First-principles data

Compound & Space group & Case & Theory & Conduction band minimum below the vacuum level [eV] \\
\hline
ordered Cd$_{0.8}$Hg$_{0.2}$Te & #8 & (010) surface plane, t$_{film}$ = 6.9 Å & r2SCAN & 3.73 \\
O$_3$SnZr & #148 & isolated sheet, 2-layer stack & r2SCAN & 2.54 \\
CdS$_3$Zn$_2$ & #44 & (100) surface plane, t$_{film}$ = 3.9 Å & HSE06 & 3.15 \\
Cd$_3$S$_2$Te & #156 & (11-20) surface plane, t$_{film}$ = 4.3 Å & r2SCAN & 3.52 \\